Simulation summary

With PET-OMat-S (machine-learned potential), we obtain for AlGaSc [I4/mmm] a lowest optical phonon at the zone centre (negative if imaginary) of 96.24 cm⁻¹.

With rVV10, we obtain for AsF<sub>6</sub>NS<sub>2</sub> [C2/m] a lowest optical phonon at the zone centre (negative if imaginary) of 53.62 cm⁻¹.

With PET-MAD-S 1.6 (machine-learned potential), we obtain for GaPRu<sub>2</sub> [P4/mmm] a lowest optical phonon at the zone centre (negative if imaginary) of 85.71 cm⁻¹.

Calculations on MgZn2O3 [Immm] with GGA-PBEsol yield a lowest optical phonon at the zone centre (negative if imaginary) of 137.9 cm⁻¹, a mean lattice thermal conductivity at 300 K of 11.17 W/(m K) and a mean lattice thermal conductivity at 300 K with a single isotope of each element of 11.32 W/(m K).

Calculations on In3GaSe2S2 [R3m] (+2% biaxial strain in the (0001) plane, other dimensions held) with PET-OMat-S+D3(BJ) (machine-learned potential) yield a lowest optical phonon at the zone centre (negative if imaginary) of 17.61 cm⁻¹.

With r²SCAN, we obtain for BeHg2Zn2Se5 [I-4m2] a lowest optical phonon at the zone centre (negative if imaginary) of 22.00 cm⁻¹.

With r²SCAN+D3(BJ), we obtain for thortveitite-type In2Ge2O7 [C2/m] a lowest optical phonon at the zone centre (negative if imaginary) of -31.97 cm⁻¹, a mean electronic relative permittivity of 3.573 and a long-wavelength refractive index (mean over directions) of 1.890.

Calculations on ordered Sr<sub>0.5</sub>Ca<sub>0.5</sub>Cu [Fm-3m] with r²SCAN yield a lowest optical phonon at the zone centre (negative if imaginary) of 61.54 cm⁻¹, an electron-phonon coupling constant λ of 0.498 and an electrons' mean free path at 300 K of 5.970 nm.

Calculations on NbTe<sub>2</sub>Ti<sub>2</sub> [I4/mmm] (in the Hf<sub>2</sub>NbTe<sub>2</sub> lattice) with HSE06+D3(BJ) yield a lowest optical phonon at the zone centre (negative if imaginary) of 43.59 cm⁻¹.

Calculations on MgSSe<sub>4</sub>Zn<sub>4</sub> [R3m] with GGA-PBEsol yield a lowest optical phonon at the zone centre (negative if imaginary) of 32.69 cm⁻¹, a mean electronic relative permittivity of 6.589 and a long-wavelength refractive index (mean over directions) of 2.567.

Calculations on GaHfScZn [I-4m2] (in the HfTiZnGa lattice) with PET-OMAD-S (machine-learned potential) yield a lowest optical phonon at the zone centre (negative if imaginary) of 151.6 cm⁻¹.

Calculations on ordered Ba<sub>0.75</sub>Ca<sub>0.25</sub>Te [Cmmm] (ε<sub>biax</sub> = +2% in the (001) plane) with r²SCAN yield a lowest optical phonon at the zone centre (negative if imaginary) of 43.87 cm⁻¹, a mean electronic relative permittivity of 5.421 and a long-wavelength refractive index (mean over directions) of 2.328.

Calculations on chalcopyrite P<sub>2</sub>SiZn [I-42d] (at p = 2.5 GPa) with GGA-PBEsol yield a lowest optical phonon at the zone centre (negative if imaginary) of 96.95 cm⁻¹.

With GGA-PBEsol, we obtain for AlCuTiZn [F-43m] a lowest optical phonon at the zone centre (negative if imaginary) of 138.6 cm⁻¹ and an electrons' mean free path at 300 K of 7.058 nm.

With GGA-PBEsol, we obtain for AgAuSn<sub>8</sub> [C222] (ε<sub>biax</sub> = +1% in the (100) plane) a lowest optical phonon at the zone centre (negative if imaginary) of 25.78 cm⁻¹.

Calculations on Al<sub>2</sub>Mg<sub>2</sub>S<sub>2</sub>Se<sub>3</sub> [P-3m1] (-4.5% uniaxial deformation along [1-100], cell otherwise fixed) with rVV10 yield a lowest optical phonon at the zone centre (negative if imaginary) of 36.16 cm⁻¹.